First-principles data

| compound | space group | functional | bulk modulus B [GPa] |
|---|---|---|---|
| Ag2Ba | No. 191 | r2SCAN | 37 |
| G-phase Co16Zr6Si7 | - | r2SCAN | 194 |